Simulation summary

At the HSE level, Sc₂CuTlS₄ (Cmcm) shows a calculated band gap of 1.27 eV.

At the r²SCAN level, Cu₃La (Pnma) shows a field gradient Vzz (La) of -7.14 ×10²¹ V/m², a field gradient's asymmetry (La) of 0.65, a quadrupole coupling size (La) of 35.6 MHz and a highest NQR line (La) of 7.29 MHz.

According to r²SCAN, Sr2Cu2AsP (P-6m2) has an interband ε2 (3 eV) of 12 and an interband ε2 (5 eV) of 5.9.

According to r²SCAN, Y5Mg4Ga (P4/mmm) has a colour CIELAB (L*) of 78, a colour CIELAB (a*) of 1, a colour CIELAB (b*) of 0.00 and a colour CIELAB (C*) of 1.

At the r²SCAN+rVV10 level, C17H19NO2 (P21) shows a bulk modulus of 12 GPa.

According to r²SCAN, InNi₄Se₈ (F-43m) has an electrons per atom (filled shells, Ni 3d) of 8.6, a band centre from the Fermi level (filled shells, Ni 3d) of -2.79 eV, an electrons per atom (filled shells, In 5s) of 1.0, a band centre from the Fermi level (filled shells, In 5s) of -7.01 eV, an electrons per atom (filled shells, In 5p) of 1.6 and an electrons per atom (filled shells, Se 4p) of 4.5.

According to HSE, Fr2Pu3S6 (C2/m) has a calculated band gap of 0.00 eV.

According to r²SCAN, Na2CeCu2S4 (C2/m) has a volume of 20.2 Å³ per atom.

According to r²SCAN, Zn₇Au₄Mn (P-1) has a states at Fermi level with spin-orbit coupling of 0.27 per eV per atom.

According to r²SCAN, Al₁₃Ru₄ (C2/m) has an elastic constant (C11) of 276 GPa, an elastic constant (C12) of 107 GPa, an elastic constant (C13) of 59.8 GPa, an elastic constant (C22) of 281 GPa, an elastic constant (C23) of 89.2 GPa and an elastic constant (C33) of 265 GPa.

According to r²SCAN, Zn₅Cu (Cm) has an elastic constant (C46) of -7.6 GPa.

At the r²SCAN level, V₄InCuS₈ (I-4m2) shows an electron mass (in the ab plane) of 4.4 m_e and an electron mass (along c) of 3.3 m_e.

At the HSE level, Nb₂SrLiO₆F (I-4m2) shows a calculated least direct gap of 4.16 eV and a calculated band gap with spin-orbit coupling of 3.39 eV.

According to r²SCAN with spin–orbit coupling, Be(NO₃)₂·4H₂O (I-42d) has a r2SCAN gap with the coupling of 4.17 eV.

According to r²SCAN+rVV10, C24H20I8N2 (P-1) has a nearest neighbours (C–H) of 1.08 Å, a nearest neighbours (C–N) of 1.35 Å, a nearest neighbours (C–C) of 1.37 Å, a nearest neighbours (C–I) of 2.11 Å and a nearest neighbours (I–I) of 2.91 Å.

At the r²SCAN with spin–orbit coupling level, Rb₃AsF₆Cl₂ (C2/m) shows a valence spin splitting of 0.00 meV, a valence spin splitting coefficient α of 0.00 eV Å, a conduction spin splitting of 0.00 meV and a conduction spin splitting coefficient α of 0.00 eV Å.

According to r²SCAN, Al₃Rh₂MnTi₃ (P-62m) has an interband ε2 (0.5 eV) of 37, an interband ε2 (0.75 eV) of 26, an interband ε2 (1 eV) of 21, an interband ε2 (1.25 eV) of 24, an interband ε2 (1.5 eV) of 24 and an interband ε2 (2 eV) of 32.

At the r²SCAN level, CoHfBC (P4/nmm) shows an interband ε2 (3 eV) of 12 and an interband ε2 (5 eV) of 9.5.

According to r²SCAN, ZnPd₄CaSb₂ (R-3m) has an energy of formation of -0.60 eV per atom.

At the r²SCAN+rVV10 level, ZrCuKCl₆ (P-31c) shows an electron mass (in the ab plane) of 6.3 m_e and an electron mass (along c) of 26 m_e.

At the r²SCAN shifted to the HSE06 gap level, ReKF₈ (P4/nmm) shows a refractive index at 589 nm (across c) of 1.74 and a refractive index at 589 nm (along c) of 1.69.

According to r²SCAN, CaAgSn3 (Cmmm) has an electrons per atom (filled shells, Ag 4d) of 9.8, a band centre from the Fermi level (filled shells, Ag 4d) of -5.88 eV, an electrons per atom (filled shells, Sn 5s) of 1.5, a band centre from the Fermi level (filled shells, Sn 5s) of -7.66 eV, an electrons per atom (filled shells, Sn 5p) of 3.0 and a band centre from the Fermi level (filled shells, Sn 5p) of -3.04 eV.

At the r²SCAN level, AlSrBa₂Si₂ (Ibam) shows a magnetisation of 0.057 T and a spin polarisation at Fermi level of 82 %.

According to r²SCAN, Al₄Au₃IrY₂ (P-4m2) has a resistivity times mean free path along worst axis of 31.9 ×10⁻¹⁶ Ω m².

At the r²SCAN level, Ta₂CuTe₄ (Pm) shows a wavelength (dip in reflectance) of 680 nm and a reflectance (dip in reflectance) of 31 %.

According to r²SCAN+rVV10, TmLa₂Tl₃S₆ (C2/m) has an electron density of states mass of 1.4 m_e, an effective density of conduction states at 300 K of 4e+19 per cm³, a distance to the next conduction band of 0.26 eV, a hole mass of 0.42 m_e, a hole density of states mass of 0.44 m_e and an effective density of valence states at 300 K of 7.3e+18 per cm³.

According to r²SCAN, Pt₅Ca₂Si₂ (P4/mmm) (remark: metallic, and in good metals electrons carry most of the heat) has a bulk over shear modulus of 2.34, a longitudinal sound speed of 4.33 km/s, a transverse sound speed of 2.26 km/s, a mean sound speed of 2.53 km/s, a Debye temperature of 292 K and a minimum lattice thermal conductivity of 0.74 W/(m K).

According to r²SCAN, BaAu2Zn2 (I4/mmm) has an interband ε2 (3 eV) of 5.9 and an interband ε2 (5 eV) of 4.9.

At the r²SCAN level, Ti₂P₂O₁₂Se (Cc) shows a volume of 13.8 Å³ per atom.

According to r²SCAN, BaCl2·H2O (Pnma) has a gap slope with pressure of 117 meV/GPa, a calculated gap slope with log volume of -3.58 eV, a calculated least direct gap slope with log volume of -3.58 eV and a hydrostatic bulk modulus of 30.4 GPa.

According to r²SCAN+U, VGaLiO₄ (C2/m) has a net moment of 0.14 μB per atom.

At the r²SCAN level, PdBaAsO₆ (P312) shows a mean Bader basin volume (Ba) of 25.9 Å³, a mean Bader basin volume (Pd) of 10.8 Å³, a mean Bader basin volume (As) of 5.9 Å³ and a mean Bader basin volume (O) of 14.3 Å³.